RPBE//rev-vdW-DF2 gives CH$_3$OH* → CH$_3$* + OH* on Al-terminated γ-TiAl(110) (remark: not checked against measurements) a reaction energy (each species adsorbed separately) of -1.06 eV.
B2GP-PLYP-D3(BJ)//ωB97X-D3(BJ) predicts that the gas-phase dissociation SiF2(NHMe) → SiF(NHMe) + F (remark: not checked against measurements) has a bond dissociation energy at 0 K of 4.50 eV.
r2SCAN-D4//ωB97X-D3(BJ) gives the polar dissociation of an isolated NOI molecule to NO⁺ and I⁻ by electron impact (remark: not checked against measurements) a thermochemical threshold energy at 0 K of 7.58 eV.
r2SCAN gives Cu migration by the interstitial mechanism in CoSi2 (space group Fm-3m) a Bader charge of Cu (in the lowest state) of -0.74 e, a magnetic moment of Cu (in the lowest state) of 0.0 μB, a relaxation volume (in the lowest state) of 6.3 Å³, a shortest Cu-Si distance (in the lowest state) of 2.39 Å and a shortest Cu-Co distance (in the lowest state) of 2.54 Å.
transition-state theory on optB88-vdW//r2SCAN+rVV10 predicts that the reaction MoCl5 → MoCl4* + Cl* at a full inhibitor layer of (dimethylamino)trimethylsilane (bound by SiMe3(NMe2) → SiC5H14N* + ½ H2; 1.9 per nm²), less one molecule per cell, on Ru (0001), bare (surface cell area 1.57 nm², p = 10 Pa) (remark: not checked against measurements; its electronic state is in doubt; other bonds change too; with estimated vibrations) has a log10 of the reverse rate constant in s⁻¹ (400 °C) of 7.5.
HSE06 on r2SCAN geometries predicts that an In atom (bonded to 5 O; 2.96 Å from the defect) at an O vacancy holding two H (charge 0; as two H on metals; the missing O was bonded to 2 In, 1 Ga and 1 Zn; nearest metals Ga at 2.0 Å, In at 2.4 Å, Zn at 2.4 Å, In at 2.5 Å and In at 3.2 Å) in amorphous In-Ga-Zn oxide (In:Ga:Zn = 4:1:1) (remark: such values missed their lab check, which had only other elements; a learned potential made the glass) has a quadrupole coupling C_Q of ¹¹⁵In of 68 MHz.
ωB97M-V/SMD//B3LYP-D4 with 12 explicit outer waters predicts that the aqueous equilibrium [CoF2(H2O)4] ⇌ [CoF2(OH)(H2O)3]⁻ + H⁺ (remark: this method missed its lab check; the method's mean absolute error on like measurements is 1.6 log units) has a pKa at 25 °C of 10.0 and a standard Gibbs energy of reaction at 25 °C of 57.3 kJ/mol.
ωB97M-V//ωB97X-D3(BJ) predicts that gaseous AlH2Cl (name: chlorodihydridoaluminium) has a Al 3p share of the extra electron's orbital in the relaxed anion of 63 %, a Al 3s share of the extra electron's orbital in the relaxed anion of 17 %, a H 1s share of the extra electron's orbital in the relaxed anion of 8 %, a Cl 3p share of the extra electron's orbital in the relaxed anion of 6 %, a share of the extra electron's orbital in the relaxed anion that lies outside the free atoms' occupied shells of 6 % and a root-mean-square radius of the extra electron's orbital in the relaxed anion of 2.1 Å.
rev-vdW-DF2 gives atomic Cl adsorbed on Al/Ir-terminated IrAl(110) (remark: this method missed its lab check) an adsorption energy (negative if bound) of -3.30 eV and a formation energy (against HCl(g) and H2(g)) of -1.03 eV.
LDA predicts that antipolar orthorhombic Pbca Hf$_{0.5}$Zr$_{0.5}$O$_2$ with an aluminum cation fraction of 6.25% and a compensating oxygen-vacancy concentration of 1.56% of O sites (polar-phase (111) in-plane lattice, ε$_∥$ = +1%, this phase in its lowest-energy epitaxial orientation, single quasirandom Hf$_{15}$Zr$_{15}$Al$_2$O$_{63}$ supercell) (remark: not checked against measurements) has a theoretical band gap (counting any defect levels) of 3.72 eV.
r2SCAN-D4//ωB97X-D3(BJ) predicts that the electron-attachment-induced fragmentation of vapor-phase AlCl2(NC4H8) into AlCl(NC4H8)⁻ and neutral Cl (ligand: pyrrolidino) (remark: not checked against measurements) has a thermochemical threshold energy at 0 K of 3.43 eV.
HSE06 on r2SCAN geometries predicts that an O atom (bonded to 1 Ga and 3 Zn; 3.91 Å from the defect) at interstitial H (charge -1; as a hydroxyl; nearest metals Ga at 2.3 Å, Zn at 2.4 Å, Zn at 2.7 Å, Zn at 2.8 Å and In at 3.0 Å) in a-In–Ga–Zn–O with cation ratio In:Ga:Zn = 1:3:6 (remark: such values missed their lab check; a learned potential made the glass; metals trap two of the electrons, and in HSE06 such forms are almost never as stable as charge +1) has a quadrupole coupling C_Q of ¹⁷O of 3.36 MHz.